DFT results

r2SCAN run on intermetallic MnCoAl in P4/nmm finished: near-Fermi-level density of states (DOS, window half-width ≈ 0.2 eV) = 0.644 states/eV per atom, spin polarisation of the electronic states near the Fermi level = -17.08 %, largest local magnetic moment (spin contribution) = 1.647 Bohr magnetons
HSE12 run on VGe in P213 finished: cell volume per atom = 13.9 Å³ per atom
HSE06 run on intermetallic BaPt2In2 in I4/mmm, at 3 gigapascals finished: near-Fermi-level density of states (DOS, window half-width ≈ 0.2 eV) = 0.470 states/eV per atom
PBEsol run on In3B4P4As3 in R3m finished: heat of formation = -0.08 eV per atom